With rev-vdW-DF2+SOC, we obtain for the (100) surface plane of NiCo$_4$ (C2/m) (thickness t = 3.5 Å) a density of states N(E) averaged over approximately E$_F$ ± 0.2 eV of 1.309 states/eV per atom, a maximum spin magnetic moment on a single atom of 1.763 Bohr magnetons and a maximum on-site orbital magnetic moment (absolute value) of 0.104 Bohr magnetons.

Calculations on Al-site Cd in AlGa$_4$Y (Pmma) (site fraction 1/4) with r2SCAN yield a density of states N(E) averaged over approximately E$_F$ ± 0.4 eV of 0.347 states/eV per atom.

With r2SCAN, we obtain for a neutral Sc vacancy (site 1 of 2) in Pd$_{12}$NbSc$_3$ (P4/mmm) (simulation box of 32 atoms) an average outward displacement of the defect's nearest neighbors of -0.037 Å and a max. displacement of host atoms of 0.117 Å.

With HSE06, we obtain for CuAg$_2$FrSe$_2$ (C2/m) a computed largest E$_g$ near the Fermi energy of 2.700 eV and a computed energy gap between occupied and unoccupied states of 2.700 eV.

With r2SCAN, we obtain for Ge-site Sn (site 2 of 3) in SrBaGe$_3$ (C2/c) (site fraction 1/18) a substitution energy E$_{sub}$ of 0.0 eV.

With HSE06, we obtain for P-site Se (next to 6 Ti) in Ti$_3$HfAs$_2$P$_2$ (P3m1) (site fraction 1/8) a substitution energy E$_{sub}$ of 0.6 eV.

With SevenNet-l3i5 (machine-learned potential), we obtain for a neutral Al-on-Ag antisite defect (site 1 of 4) in Al$_3$Ag$_4$Co (R3m) (32-site supercell, all Δμ = 0 relative to the elemental phases) a defect formation energy of 0.3 eV.

Calculations on a neutral Zn vacancy (site 1 of 5) in Zn$_{12}$Ag$_3$Ti (P4/mmm) (simulation box of 32 atoms) with HSE06 yield a density of states N(E) averaged over approximately E$_F$ ± 0.4 eV of 0.270 states/eV per atom.

Calculations on Tl-site Ti in TlAgLi$_2$Cl$_6$ (R3) (site fraction 1/4) with SevenNet-0 (machine-learned potential) yield a substitution energy E$_{sub}$ of -4.7 eV.

Calculations on the (001) surface plane of CoHfAs (Pnma) (thickness t = 10.7 Å) with HSE06 (remark: doubtful: it includes the strain energy of another functional's geometry) yield a surface energy of 2.5 J/m^2.

Calculations on ordered Sn$_{0.2}$Ge$_{0.2}$Si$_{0.6}$ (R$\bar{3}$m) with r2SCAN yield a lattice parameter along the a axis of 4.040 Å and a c lattice constant of 49.65 Å.

With LDA, we obtain for CuMgCa (P4/nmm) a density of states N(E) averaged over approximately E$_F$ ± 0.2 eV of 0.627 states/eV per atom.

With PET-OMat-S+D3(BJ) (machine-learned potential), we obtain for Sb6Se4S2Te3 (P-1) (remark: doubtful: it relaxed to a cell whose proportions differ from the given one's by over 8%) a Hill-averaged shear modulus G$_H$ of 17.69 GPa, a polycrystalline Young's modulus (Hill) of 45.44 GPa, a max. Γ phonon freq. (computed cell) of 217.4 cm⁻¹ and a ν$_{VRH}$ of 0.284.

Calculations on a neutral Li interstitial in K3CuC4N4 (R3c) (24-atom cell, from the pure elements) with MS0 (remark: doubtful: it includes the strain energy of another functional's geometry) yield a defect formation energy of 0.8 eV.

Calculations on W substituting for Hf in Hf2ZrTiN4 (R-3m) (1 in 8) with HISS yield a density of states N(E) averaged over approximately E$_F$ ± 0.4 eV of 0.270 states/eV per atom.

With LDA, we obtain for Rh$_5$V$_4$ (I4/mmm) (remark: doubtful: it includes the strain energy of another functional's geometry) an E$_{form}$ of -0.3 eV atom⁻¹.

With r²SCAN+SOC, we obtain for the (100) surface plane of Ga$_2$Au$_2$Y (P4/nmm) (thickness t = 6.4 Å) a density of states N(E) averaged over approximately E$_F$ ± 0.2 eV of 0.623 states/eV per atom.

Calculations on MoTa$_3$C$_4$ (Pm$\bar{3}$m) with PBEsol (remark: doubtful) yield a TaC–MoC mixing energy (Fm$\bar{3}$m endmembers as reference) of -2.494 meV/atom.

With r2SCAN, we obtain for a neutral Se vacancy (site 3 of 3) in Ge$_6$TeSe$_5$ (Cm) (simulation box of 36 atoms) an average outward displacement of the defect's nearest neighbors of -0.178 Å and a max. displacement of host atoms of 0.648 Å.

Calculations on Mg$_2$SiSe$_4$ (Fd$\bar{3}$m) with PET-MAD-S 1.6 (machine-learned potential) yield an E$_{form}$ of -0.9 eV atom⁻¹.

Calculations on Si-site Al in cubic BaSi$_2$ (site fraction 1/32) with r²SCAN+D3(BJ) yield a computed energy gap between occupied and unoccupied states of 0.000 eV.

Calculations on the (100) surface plane of BaAsF (Cmcm) (thickness t = 8.9 Å) with r2SCAN yield a workfunction of 2.4 eV.

Calculations on the (110) surface plane of RuMnNbTi (P4mm) (thickness t = 15.0 Å) with r²SCAN+rVV10 yield a workfunction of 4.6 eV.

With rVV10, we obtain for Pd$_4$Se$_2$Te$_3$S$_3$ (P1) (remark: doubtful: the cell and its end members may not have kept one structure) a Pd$_2$SeS$_3$–Pd$_2$SeTe$_3$ mixing energy (P21 endmembers as reference) of 35.38 meV/atom.

With r²SCAN+rVV10, we obtain for a sheet of CoSeBr (C2/m) (1 layer) a conduction-band effective mass of 0.56 m0.

With PBEsol, we obtain for ordered Cd$_{0.5}$Zn$_{0.5}$S (Cm) an E$_{form}$ of -0.7 eV atom⁻¹.

Calculations on a neutral Pt vacancy (site 5 of 5) in BiPt$_{12}$Mg$_3$ (P4/mmm) (32-site supercell, all Δμ = 0 relative to the elemental phases) with r2SCAN yield a defect formation energy of 0.7 eV.

Calculations on S-site Sb in B3 BeS (site fraction 1/27) with PBEsol (remark: doubtful: the moment doesn't fit the electron count, so bands are partly filled on this k-mesh) yield a computed largest E$_g$ near the Fermi energy of 1.611 eV and a computed energy gap between occupied and unoccupied states of 0.000 eV. In the lab, undoped BeS (F-43m) shows a band gap of 5.5 eV.

Calculations on a neutral Ru-on-Mo antisite defect (site 2 of 2) in RuMo$_2$NbN$_4$ (P3m1) (32-site supercell, all Δμ = 0 relative to the elemental phases) with PBEsol yield a defect formation energy of 2.0 eV.

Calculations on AgBC$_4$P$_4$ (P$\bar{4}$3m) with r2SCAN yield an E$_{form}$ of 0.9 eV atom⁻¹.

With LDA, we obtain for a (010)-oriented film of Ga$_2$Nb$_3$Ti (roughly 13 angstroms thick, using the ordered phase's crystallographic axes, outermost gallium atoms replaced by indium) a density of states N(E) averaged over approximately E$_F$ ± 0.2 eV of 0.965 states/eV per atom.

With r²SCAN+SOC, we obtain for Y-site Zr (next to 12 Si) in RhY$_2$Si$_3$ (P6$_3$/mmc) (site fraction 1/8) a substitution energy E$_{sub}$ of 0.6 eV.